Simulation summary

aqueous cleavage of the As-O bond of As(OH)2-OAs(OH)2 (a cluster model of the native oxide of a III-V compound of As) by water, microsolvated by 3 additional waters, in pure water, associative channel by LC-ωPBE-D3(BJ)/SMD//B3LYP-D4 (remark: this method missed its lab check) → activation free energy at 25 °C (largest rise from the reactants or any earlier minimum) 86.6 kJ mol⁻¹, log10 k (Eyring, per bond, k in s⁻¹, 25 °C, pure water) -2.4
zinc-blende GaSb (F-43m), C on Ga's site, charge +1, no free-carrier scattering, 1e20 defects/cm³ by r²SCAN + T-matrix and Boltzmann transport (remark: this method missed its lab check on dopants that give free carriers) → phonon thermal conductivity at room temperature with the defect's mass mismatch but unchanged force constants 31.4 W/mK
amorphous Si₃N₄ with 4.3 NH₂ and 4.3 NH per 100 Å² of surface, reaction [C6H4N3]* + HfCp(NMe2)3 → NMe2* + [C6H4N3]Hf(C5H5)(NMe2)2 (HfCp(NMe2)3 = (cyclopentadienyl)tris(dimethylamido)hafnium) at a full inhibitor layer of benzotriazole (bound by benzotriazole + NH2* → C6H4N3* + NH3; 3.4 per nm²), 1.16 nm² supercell by optB88-vdW//r²SCAN+rVV10 (remark: not checked against measurements; from a constrained structure, not a true saddle; its edge-sharing tetrahedra may be unusually reactive; one patch of a glass that a learned potential made; the slab has a lower form) → E_TS − E(separated reactants) 3.98 eV, surface reaction barrier starting from the adsorbed state 4.98 eV
gaseous SeF2, name: selenium difluoride by CCSD(T)//ωB97X-D3(BJ) → adiabatic electron affinity (AEA) 2.03 eV
amorphous 2:1:1 indium-gallium-zinc oxide, O atom (bonded to 3 In and 1 Zn; 3.44 Å from the defect) at an O vacancy holding two H (charge +2; as one H on metal and a hydroxyl; the missing O was bonded to 4 In; nearest metals In at 2.0 Å, In at 2.3 Å, In at 2.4 Å, In at 2.7 Å and In at 3.6 Å) by LAK on r²SCAN geometries (remark: such values missed their lab check; a learned potential made the glass) → nuclear quadrupole coupling constant C_Q of ¹⁷O -3.69 MHz
Zn/Hf co-substituted AlN in the layered hexagonal phase, kept flat, with cation-site fractions of 4.17% and 4.17%, respectively, fully relaxed Al₄₄Zn₂Hf₂N₄₈ supercell, one special quasi-random structure by r²SCAN (remark: not checked against measurements) → energy above the wurtzite phase 213.7 meV per formula unit
Ni grown pseudomorphically on Rh(110) by r²SCAN+rVV10 (remark: this method missed its lab check on wetting; the slab's magnetism may be an artefact; two layers have merged into one denser, buckled layer) → ΔE_f (ML 3) per atom vs. unstrained bulk metal 0.07 eV
H-elimination step cyclo[C(CH₃)(NCH₃)N(CH₃)SiH]* → cyclo[C(CH₃)(NCH₃)N(CH₃)Si]* + H* on an Ir(111) slab by r²SCAN+rVV10//rev-vdW-DF2 (remark: the same calculation in rev-vdW-DF2 missed its lab check; a bond is so stretched that an adsorbate may be little more than its pieces) → E_TS − E_IS, with the adsorbed reactant as initial state 0.41 eV
P segregated at the fcc Cu Σ5 (210)[001] symmetric tilt GB, dopant on Cu site, 1.17 dopant atoms/nm² by r²SCAN + Landauer transport (remark: this method missed its lab check on pure metals' clean boundaries; may not be converged) → excess specific resistance relative to the clean boundary 0.128 fΩ m², RA 0.270 fΩ m², average reflection probability R 23.8 %, Landauer conductance per unit area 0.8825 ×10¹⁵ S/m²
zinc-blende-type Al₀.₆₇Sc₀.₃₃N alloyed with In at a cation fraction of 2.08%, fully relaxed Al₃₁Sc₁₆InN₄₈ supercell, one special quasi-random structure by HSE06 on r²SCAN+rVV10 geometries (remark: not checked against measurements) → VBM position with the wurtzite VBM as zero, anion-aligned -0.18 eV, conduction band edge position relative to the wurtzite conduction band edge, aligned at the anions -0.76 eV
reaction Mo(acac)* → Mo(CH3C(O)CHC(CH2)O)* + H* on Mo(111), acac: acetylacetonate by harmonic transition-state theory on r²SCAN+rVV10//rev-vdW-DF2 (remark: the same calculation in rev-vdW-DF2 missed its lab check on barriers) → log10(k_1/s⁻¹), forward step, T = 200 °C 9.3, log10(k_1/s⁻¹), forward step, T = 300 °C 9.9, log10(k_1/s⁻¹), forward step, T = 400 °C 10.3, 300 °C reverse rate constant per site at unit coverages, log10(k/s⁻¹) 2.9
SiF₂N(CH₃)₂(ads) on NiSi(111) with Ni/Si termination by rev-vdW-DF2 (remark: this method missed its lab check) → formation energy w.r.t. CH₄(g), NH₃(g), SiH₄(g), HF(g) and H₂(g) -2.78 eV